Simulation summary

A neutral Se vacancy (Vac_Se) in orthorhombic K2AgVSe4 (potassium silver vanadium selenide) (Fddd) was studied in r²SCAN+rVV10, where its change of the net moment by a vacancy equals 0.00 μB. A neutral N vacancy (V_N) in tetragonal Ca2HgN2 (calcium mercury nitride) (I4/mmm) was studied in r²SCAN+rVV10, where its change of the net moment by a vacancy equals 0.00 μB. A neutral O vacancy in La2Sn2O7 (Fd-3m) was studied in r2SCAN meta-GGA, where its change of the net moment by a vacancy equals 0.00 μB. A neutral N vacancy (V_N) in hexagonal NTa2 (P-31m) was studied in r2SCAN meta-GGA, where its change of the net moment by a vacancy equals 0.00 μB. Within r2SCAN meta-GGA, a neutral B vacancy (V_B) in orthorhombic B4O7Sr (Pmn21) is found to have a change of the net moment by a vacancy of 1 μB. Within r²SCAN+U, a neutral O vacancy (V_O) in tetragonal ordered Cs0.5Rb0.5CoO2 (I-4) is found to have a change of the net moment by a vacancy of 0.00 μB. A neutral S vacancy in PtZrS4 (P-3m1) was studied in r²SCAN+rVV10, where its change of the net moment by a vacancy equals 0.00 μB. A neutral O vacancy in V2Si2O9 (Cm) was studied in r2SCAN meta-GGA, where its change of the net moment by a vacancy equals 2 μB.